Calculated properties

[r2SCAN+rVV10] C6H16Ag2Br4N2 (P21/c): single-crystal elastic constant C11 = 19.0 GPa, single-crystal elastic constant C12 = 12.7 GPa, single-crystal elastic constant C13 = 12.1 GPa, single-crystal elastic constant C22 = 31.5 GPa, single-crystal elastic constant C23 = 15.2 GPa, single-crystal elastic constant C33 = 34.7 GPa
[r2SCAN+U+rVV10] TiOSCl6 (P-1): ΔH_f = -1.3 eV per atom
[r2SCAN+U+rVV10 shifted to the HSE06 gap] CrBr2F2 (Cmmm): direct absorption edge (α = 10 μm⁻¹) = 1.07 eV, limiting efficiency of a 0.5-micrometre-thick solar cell based on the direct absorption spectrum = 29.9 %
[r²SCAN] UOs2Si2 (I4/mmm): maximum local spin magnetic moment μ_spin within a sphere = 2.14 μB
[HSE] K2OsCdH6 (P-3m1): calculated energy band gap = 3.2 eV
[HSE] NaLi2TlBr6 (R3): calculated lowest direct bandgap = 2.62 eV, calculated E_g^SOC = 2.46 eV, calculated minimum vertical band gap in the presence of SOC = 2.48 eV
[r2SCAN+rVV10 shifted to the HSE06 gap] RbAgTeCl6 (P312): RI at 589 nm (polarization ⊥ c) = 2.02, c-axis refractive index at 589 nm = 1.95
[r²SCAN] Sc5RhIn4 (P4/mmm): interband ε_2 at 0.5 eV = 44, interband ε_2 at 0.75 eV = 29, interband ε_2 at 1 eV = 25, interband ε_2 at 1.25 eV = 21, interband ε_2 at 1.5 eV = 18, interband ε_2 at 2 eV = 16
[r²SCAN] Sr2Pt5Ge4 (Fmmm): interband ε_2 at 3 eV = 8.2, interband ε_2 at 5 eV = 6.5
[r²SCAN] TbPtGe2 (Immm): bulk resistivity times mean free path along the axis where the product is largest = 44.4 ×10⁻¹⁶ Ω m²
[r²SCAN] Cu3ScO6 (Cmmm): single-crystal elastic constant C44 = 46.3 GPa, single-crystal elastic constant C55 = 62.2 GPa, single-crystal elastic constant C66 = 109 GPa
[r²SCAN] SrPt2GaGe (P4/nmm): V/N = 20 Å³/atom
[r2SCAN+rVV10] EuHgGeSe4 (Ama2): Eu 5d orbital occupancy per atom = 1.3, Eu 4f orbital occupancy per atom = 6.9, DOS-weighted average of E − E_VBM over occupied Eu 4f states = -0.07 eV, Hg 5d orbital occupancy per atom = 9.9, DOS-weighted average of E − E_VBM over occupied Hg 5d states = -7.67 eV, Ge 4s orbital occupancy per atom = 1.3
[r2SCAN+rVV10] AuSnGeAs (R3m): As 4p contribution to N(E_F) in states per eV per As atom = 0.11
[r²SCAN] D019 Mg3Al: ΔH_f = 0.0 eV per atom
[r²SCAN] ordered MgIn3.75Ga0.25 (P4/mmm): EFG V_zz (Ga) = 0.47 ×10²¹ V/m², Ga-site field-gradient asymmetry parameter = 0.00, magnitude of C_Q(Ga) = 1.96 MHz, highest pure quadrupole resonance frequency of gallium = 0.981 MHz